Simulation summary

Pb2AlTaO6 [P4/mmm] | LDA (remark: doubtful) | electron effective mass m*: 0.40 m_e
Ti$_{2}$ZrSr$_{3}$O$_{9}$ [P4/mmm] | PBE | calculated E$_{g}$^dir: 2.103 eV
LiZn [Cmmm] | MACE-MPA-0 (machine-learned potential) | energy relative to the Fd$\bar{3}$m ordering: 61.19 meV atom⁻¹
ordered Sn$_{0.5}$Ge$_{0.5}$S$_{0.5}$Se$_{0.5}$ [R3m] | PET-OMAD-S (machine-learned potential) | average volume per atom: 22.8 Å^3/atom
ordered Mg$_{0.5}$Zn$_{0.5}$O [R$\bar{3}$m], -2.4% uniaxial strain along [1-100] | PET-OMat-S (machine-learned potential) | E$_{strained}$ − E$_{unstrained}$: 4.103 meV atom⁻¹ | axial stress under uniaxial loading (tensile positive): -5.583 GPa
ordered BaZr$_{0.5}$Ti$_{0.5}$O$_{3}$ [P4/mmm], +1.6% uniaxial strain along [110] | rigid-ion Morse (force field) | E$_{strained}$ − E$_{unstrained}$: 2.649 meV atom⁻¹ | axial stress under uniaxial loading (tensile positive): 3.811 GPa
TlSe-type In$_{0.5}$Ga$_{0.5}$Se | r2SCAN+rVV10 (remark: doubtful: it includes the strain energy of another functional's geometry) | total-energy difference E − E_P$\bar{6}$m2: 63.49 meV atom⁻¹
AlGaInLuO$_{6}$ [Cm] | MACE-MPA-0 (machine-learned potential) | average volume per atom: 11.9 Å^3/atom
AlGaS3 [R32] | HSE06@PBE | calculated E$_{g}$^dir: 2.566 eV
BiIn [R$\bar{3}$m] | r2SCAN | enthalpy of formation: 0.13 eV atom⁻¹
Mn$_{2}$Nd$_{4}$HoSb [I4/mcm] | PBE | enthalpy of formation: -0.19 eV atom⁻¹
ordered Cd$_{0.5}$Zn$_{0.5}$Se$_{0.5}$Te$_{0.5}$ [Pmm2], -2.4% biaxial strain in the (100) plane, other dimensions held | B3LYP | calculated VBM–CBM gap: 1.87 eV
AlGaInSb$_{3}$ [P3m1] | SevenNet-0 (machine-learned potential) | K$_{0}$: 41 GPa
ordered Hf$_{0.75}$Zr$_{0.25}$O$_{2}$ [P$\bar{4}$2m], +1% uniaxial strain along [001] | PBE | calculated VBM–CBM gap: 4.45 eV
ordered SnS$_{0.5}$SeTe$_{0.5}$ [P3m1] | PBE+D3(BJ) | average volume per atom: 25.8 Å^3/atom
ordered Cs$_{0.25}$K$_{0.75}$ [Fm$\bar{3}$m] | PBE+D4 (remark: without LO-TO splitting) | highest phonon wavenumber at q = 0 (without LO–TO splitting): 65 cm^-1